Q: What does PBE+D3(BJ) give for a neutral W vacancy (site 2 of 3) in MoW3Se8 [Pmm2] (24 atoms per supercell) (remark: doubtful: the moment doesn't fit the electron count, so bands are partly filled on this k-mesh)?
A: The net spin magnetization integrated over the cell is 0.750 μ_B and the maximum atom-resolved spin moment is 0.097 μ_B.

Q: What does LDA give for a sheet of SnCuS2 [P4mm] (1 layer) (remark: doubtful)?
A: The vacuum work function is 4.7 eV.

Task: estimate the WC result for a (0 0 1)-oriented surface of NbHfO4 [I41/a] (film thickness 7.8 Å) (remark: doubtful: it includes the strain energy of another functional's geometry).
Answer: surface formation energy 1.3 J/m^2

Task: estimate the r2SCAN result for a Bi-for-Te substitution (10-fold site) in K5Te3 [P-1] (substituted fraction x = 1/12) (remark: doubtful: the moment doesn't fit the electron count, so bands are partly filled on this k-mesh).
Answer: net spin magnetization integrated over the cell 2 μ_B and maximum atom-resolved spin moment 0.974 μ_B